Computed values

[DFT (PBEsol)] Hf₃Ti₂Sb₃ (P6₃/mcm, hexagonal), niobium dopant on a titanium site, 12.5% Nb doping: density of states within about 0.4 eV of the Fermi level = 0.836 states/eV per atom
[MS-B86bl] NbRhCo₄ (F4̄3m, cubic), neutral hydrogen in an interstitial position, supercell of 24 atoms: density of states within about 0.4 eV of the Fermi level = 0.934 states/eV per atom, spin polarisation near the Fermi level = -50.10 %, net spin moment of the cell = 24.48 μB, largest spin moment on one atom = 1.650 μB
[HSEsol] D022 VPd₃: density of states within about 0.4 eV of the Fermi level = 0.388 states/eV per atom, spin polarisation near the Fermi level = 13.82 %, largest spin moment on one atom = 1.250 μB
[HSE06 hybrid DFT] Sc₃PdCu₈ (P3m1, trigonal), neutral missing scandium atom (next to 12 Cu, 3 Pd and 1 Sc), supercell of 36 atoms: density of states within about 0.4 eV of the Fermi level = 0.457 states/eV per atom
[r2SCAN+rVV10] Mn2Ge (P63/mmc), As substituting for Mn (11-fold site), 1 in 24: density of states within about 0.4 eV of the Fermi level = 0.551 states/eV per atom, spin polarisation near the Fermi level = -27.02 %, largest spin moment on one atom = 3.566 μB
[DFT-LDA] NiRh₂S₄ (I4₁/amd, tetragonal), cobalt dopant on a nickel site, 1 of 4 replaced: density of states within about 0.4 eV of the Fermi level = 0.573 states/eV per atom
[r2SCAN meta-GGA] rock-salt ScS (Fm-3m), B substituting for S, 6.25% B: density of states within about 0.4 eV of the Fermi level = 0.507 states/eV per atom
[r2SCAN meta-GGA] Ba₂Cu₄AsSb₃ (C222, orthorhombic), cadmium dopant on an antimony site (4-fold site), 1 of 9 replaced: density of states within about 0.4 eV of the Fermi level = 0.328 states/eV per atom